| compound | symmetry | system | functional | remark | result |
|---|---|---|---|---|---|
| LaSn5 | Pmma | - | r2SCAN+rVV10 | - | formation energy per atom -0.35 eV atom⁻¹ |
| Bi2OSr3 | Cmcm | - | r2SCAN+rVV10 | - | volume 30.5 A^3/atom |
| Bi2MoO6 | Pca21 | - | r2SCAN | - | formation energy per atom -1.75 eV atom⁻¹ |
| Ir8La16Ni7O48Sn | P-1 | - | r2SCAN+U | - | K0 172 GPa |
| Au3Cu7 | C2/m | (11-2) slab | r2SCAN | - | surface energy 1.27 J m⁻² |
| HfZr | P-6m2 | (10-11) slab | the study of adsorption in HSE06 (starting from r2SCAN's structures) | on one of two sides that nearly tie | energy of hydrogen adsorption with the Heyd–Scuseria–Ernzerhof (HSE06) functional -1.25 eV |
| Ca2MnGaO5 | Ima2 | - | r2SCAN | - | calculated band-gap energy 0.00 eV |
| Ga2O7Si2 | C2/c | - | an optimally tuned hybrid (PBE-based) | - | optimally tuned αSR 34.2 %; Wannier spread Ω of the orbital used for tuning 0.87 Å² |
| GePbS2 | P2_1/m | - | HSE06 | - | calculated minimum direct band gap 1.96 eV; bandgap calculated with spin–orbit coupling (SOC) 1.37 eV |
| Ca3EuF40Ti8 | Cm | - | PBE0 | - | formation energy per atom -3.70 eV atom⁻¹ |
| quadruple perovskite YCu3Fe4O12 | Im-3 | (211) surface | r2SCAN | - | surface energy 1.27 J m⁻² |
| Pb4SnTe5 | R-3m | - | HSE06 with spin-orbit coupling where it matters, at 300 K | - | m*_DOS,h (HSE06) 0.13 m_0 |
| Ag7Ga8KS8Te8 | P1 | - | HSEsol | - | net magnetic moment μ 0.00 Bohr magnetons per atom |
| FeSiTa | Pnma | - | r2SCAN | - | volume 13.6 A^3/atom |
| AsPd5Tl | P4/mmm | (112) slab | r2SCAN | on (112), with the saddle 0.72 eV below the gas | r²SCAN barrier height Eb for dissociative chemisorption of gaseous H2S 0.00 eV |
| Ag2C2O6Zn | R-3 | nitrogen substituting for oxygen | r2SCAN+rVV10, against HSE06's band edges | - | deepest defect level measured from the nearest band edge 1.05 eV; donor ionisation energy (EC − ED) 2.36 eV; acceptor ionisation energy (EA − EV) 2.13 eV; classical carrier capture barrier ΔEb 0.80 eV; acceptor-related emission peak energy 1.46 eV |
| AlCu2GaS4 | I-4 | - | HSE06+D3 | - | calculated band-gap energy 2.80 eV |
| Sc8CN3 | R-3m | (01-12) surface | r2SCAN+rVV10 | - | surface energy 1.46 J m⁻² |
| O7V2Zn2 | P-1 | - | a fit to the RPA's screening (on r2SCAN's bands) | - | range-separation parameter μ 1.35 Å⁻¹ |
| CuGaS4Sn | P4_122 | - | HSE06 | - | calculated minimum direct band gap 1.78 eV; bandgap calculated with spin–orbit coupling (SOC) 1.62 eV |
| AsGeW | C2/m | (001) slab | LDA | - | work function Φ 5.21 eV |
| Hf6N | P-31c | - | r2SCAN | - | shear elastic modulus 72 GPa; Young's modulus 182 GPa |
| Ca2FN | R-3m | - | r2SCAN | - | volume 15.3 A^3/atom |
| NV2Zr | P4/nmm | - | r2SCAN | - | theoretical density 6.48 g cm⁻³; energy above the lowest-energy combination of other phases -3 meV per atom; atomisation energy per atom 5.94 eV atom⁻¹; total DOS at the Fermi energy 0.56 per eV per atom |
| CoIr | I4_1/amd | (111) slab | r2SCAN | - | work function Φ 4.95 eV |
| B2Ca2O7Si | P-42_1m | (100) slab | r2SCAN | - | surface energy 0.95 J m⁻² |
| CuAu-ordered AlAs2In | - | copper substituting for aluminum | the study of a defect (r2SCAN+rVV10, along one configuration coordinate) | - | full width at half height of the defect luminescence band at 300 K 0.20 eV; total Huang-Rhys (HR) factor of the defect centre 4.9 |
| BeHg3Te4 | P-43m | - | r2SCAN | - | shear elastic modulus 18 GPa; Young's modulus 47 GPa |
| Ca5SeS4 | I4/mmm | - | r2SCAN | - | theoretical density 2.85 g cm⁻³; energy above the lowest-energy combination of other phases 8 meV per atom; atomisation energy per atom 4.90 eV atom⁻¹ |
| KSnO(AsO4) | Pna21 | - | HSE06 | - | calculated minimum direct band gap 4.27 eV |
| AgGaS3Zn | Cm | (31-1) slab | r2SCAN+rVV10 | - | surface energy 0.69 J m⁻² |
| GdMnO4 | I4_1/amd | - | r2SCAN+U | - | theoretical density 5.66 g cm⁻³; energy above the lowest-energy combination of other phases 106 meV per atom |